When triclinic BaV₃B₄O₁₂ in P1, #1 is calculated with r²SCAN+U, the energy above hull (E_hull) is 73 meV per atom and the ρ is 4.16 g cm⁻³.
When monoclinic C₁₂H₈CdN₈ in C2/c, #15 is calculated with r²SCAN+rVV10 shifted to the HSE06 gap, the optical absorption edge at 1 μm⁻¹ (direct transitions only) is 3.34 eV, the calculated E_onset − Eg is 0.03 eV, the optical absorption edge at 10 μm⁻¹ (direct transitions only) is 3.89 eV, the direct-transition absorption coefficient α(589 nm) is 0.00 per μm and the ideal PCE at 0.5 μm absorber thickness (direct transitions only) is 1.5 %.